DFT results

compound & symmetry & system & theory & result \\
\hline
TlBi$_{2}$CuS$_{4}$ & P2/m & - & DFT-r2SCAN & ρ$_{calc}$ 6.76 g/cm3; energy relative to competing phases 24 meV/atom; atomisation energy per atom 3.20 eV/atom \\
rhombohedral perovskite LaGaO$_{3}$ & - & hydrogen interstitial defect & DFT-r2SCAN & relaxation volume of one H interstitial 41.2 Å³; change in the cell's net magnetic moment due to a single hydrogen interstitial 1 μB \\